According to r2SCAN+rVV10, the reaction GeCl2(g) → GeCl2* (addition to dangling bonds; the Ge atom bridges the two sites) at the two atoms of the upper terrace's last dimer (bare Si and bare Si) on otherwise H-covered Si(001)-(2×1) with SB steps (rebonded) (4.73 nm² surface cell) has a TS bond distance Ge-Si, shorter of the two bonds formed in the reaction of 2.51 Å, a TS bond distance Ge-Si, longer of the two bonds formed in the reaction of 3.22 Å and a lower limit of the transition-state imaginary frequency of 55 cm^-1.